DFT results

KTi2F7 (P2/m)
functional: r²SCAN+U
largest local spin moment inside an integration sphere: 0.73 μB

Yb2Mn12P7 (P-6)
functional: r2SCAN
largest local spin moment inside an integration sphere: 3.73 μB

La2MnAgN (P4/mmm)
functional: r2SCAN
largest local spin moment inside an integration sphere: 2.88 μB

NaSr2NpTe4 (P2/m)
functional: r²SCAN+rVV10
largest local spin moment inside an integration sphere: 3.85 μB

Li3Ce2PaSe6 (C2/m)
functional: r2SCAN
largest local spin moment inside an integration sphere: 1.23 μB

V2RhIr (Cmmm)
functional: r2SCAN
largest local spin moment inside an integration sphere: 0.74 μB

Ba6As2SeS (P21/c)
functional: r²SCAN+rVV10
largest local spin moment inside an integration sphere: 0.08 μB

Cs3RbCu2F9 (P-3m1)
functional: r2SCAN
largest local spin moment inside an integration sphere: 0.97 μB

Sr4Cu2WMoO12 (P4/m)
functional: r²SCAN+U
largest local spin moment inside an integration sphere: 0.73 μB

ordered FeTe0.25Se0.75 (Amm2)
functional: r²SCAN+rVV10
largest local spin moment inside an integration sphere: 3.05 μB

MgCoIn4 (I4/mcm)
functional: r2SCAN
largest local spin moment inside an integration sphere: 1.23 μB

Rb2AcNpTe4 (P2/m)
functional: r²SCAN+rVV10
largest local spin moment inside an integration sphere: 3.87 μB

Na2HgNiF6 (P21/c)
functional: r²SCAN+U
largest local spin moment inside an integration sphere: 1.74 μB
relative energy of the lowest-lying non-altermagnetic spin structure (lowest altermagnet taken as zero): -0.5 meV per magnetic atom

VAl (Cmmm)
functional: r2SCAN
largest local spin moment inside an integration sphere: 1.55 μB

ScCoSb (P-62m)
functional: r2SCAN
largest local spin moment inside an integration sphere: 1.31 μB

CuMgF5 (C2/c)
functional: r2SCAN
largest local spin moment inside an integration sphere: 1.22 μB
relative energy of the lowest-lying non-altermagnetic spin structure (lowest altermagnet taken as zero): -4.7 meV per magnetic atom